Simulation summary

According to HSE06-D3(BJ), the band of the Hf-O stretch of OH bonded to Hf (one mode per cell) at the reacting site after the step (O)2HfCl2* + H2O → (O)2HfCl(OH)* + HCl (earlier: HfCl4 binds at O-H and loses Cl as HCl, then the grafted group loses Cl as HCl to another O-H) on amorphous SiO2 with 4.1 OH/nm² (computational cell 1.5 nm² in area) (remark: such values missed their lab check in r2SCAN+rVV10; one small patch, and a learned potential made the glass; the product may have lower forms; less sure, as it couples to atoms that were held) has a harmonic vibrational wavenumber ν̃ of 728 cm^-1.